Within r²SCAN+rVV10, substitutional Co on the As site in α-As₂Te₃ (space group No. 12) (4i Wyckoff site, 6 Te neighbours, mean distance 2.88 Å) is found to have a nearest-neighbour distance dNN of Co (neighbour: Te), charge 0 of 2.54 Å and an off-center distance of the Co dopant, charge state 0 of 0.14 Å.